Simulation summary

| compound | symmetry | case | functional | remark | result | measured |
|---|---|---|---|---|---|---|
| AlCuPtIr | Pmmm, orthorhombic | - | GGA-PBEsol | - | K_0 237 GPa | - |
| ZnRhSr | P4/nmm, tetragonal | - | DFT-LDA | - | DOS within ~0.2 eV of E_F 0.514 states/eV per atom | - |
| NaYOS | R-3m, rhombohedral | at the lattice parameters of YAgOS | GGA-PBEsol | without LO-TO splitting | maximum zone-center phonon frequency (no LO-TO splitting) 527 cm^-1 | - |
| NbGa | Cmcm | - | HSE06 hybrid DFT | - | volume 16 Å^3/atom | - |
| argutite (germanium dioxide) | - | [001], [100] shear strain component = +1.8% | HSE06 hybrid DFT | - | theoretical band-gap energy 3.8 eV | unstrained GeO2 (rutile, P42/mnm): band gap 4.6 eV |
| In2PbI6 | R3 | - | vdW-DF-C09 | - | lowest zone-centre optic mode frequency (negative when imaginary) 28.77 cm^-1 | - |
| gamma-tungsten trioxide | - | - | GGA-PBEsol | - | E_form -2.2 eV per atom | formation enthalpy -201.45 kcal/mol (298 K, yellow form) |
| Mg2SnGeAs4 | I-4 | - | HSE06 hybrid DFT | doubtful: it includes the strain energy of another functional's geometry | energy of mixing ΔE_mix (reference states: MgGeAs2 and MgSnAs2, both in space group I-42d) 3.446 meV atom⁻¹ | - |
| AlGaN2 | R3m | -1.6% biaxial strain in the (0001) plane | vdW-DF-C09 | - | energy relative to the unstrained structure 8.287 meV atom⁻¹; ⟨σ_∥⟩ (tension positive) -7.581 GPa | - |
| GaLaTe2 | Pmc21, orthorhombic | - | LMBJ | - | hole effective mass (harmonic mean over directions) 0.409 m_0 | - |
| ZrBi2CaO6 | R3, rhombohedral | - | r2SCAN meta-GGA | - | volume 15 Å^3/atom | - |
| GaInCu2O4 | C2/m, monoclinic | - | r²SCAN+rVV10 | - | volume 12 Å^3/atom | - |
| Sn4PbO9 | C2, monoclinic | - | vdW-DF3-opt2 | - | hole effective mass (harmonic mean over directions) 2.161 m_0 | - |
| B3N2P | I-4m2, tetragonal | biaxial ε_∥ = -1.5%, (110) plane | DD-r²SCANH | - | theoretical smallest valence-to-conduction band gap at the same k-point 2.649 eV | - |
| InZnAu2Mg | P3m1, trigonal | - | PET-MAD-S 1.6 (machine-learned potential) | - | K_0 83 GPa | - |
| CdGa4P4S | R3m | - | r²SCAN+D3(BJ)-ATM | - | hole effective mass (harmonic mean over directions) 0.264 m_0 | - |